Simulation summary

Calculations on cadmium incorporated on the silver sublattice (CdAg) (site 1 of 3) in Ag$_{2}$SnSe$_{3}$ (Fdd2, orthorhombic) (1 of 8 replaced) with GGA-PBEsol yield a cell parameter a of 8.539 Å, a b-axis length of 25.61 Å, a length of lattice vector c of 11.97 Å, an average bond length at the dopant site (4 nearest neighbors) of 2.670 Å and a relative variation of the volume per atom of 1.745 %.